crystal; symmetry; system; functional; remark; result; measured
NiFe2Ru(110) slab; P4/mmm; 6.3 Å thick film; GGA-PBEsol; doubtful: it includes the strain energy of another functional's geometry; surface energy 2.72 J/m²; -
trilithium bismuthide(0001) slab; P63/mmc; 16.9 Å thick film; HSE; -; calculated band gap 1.06 eV; bulk Li3Bi (Fm-3m): band gap 0.7 eV (thermal gap)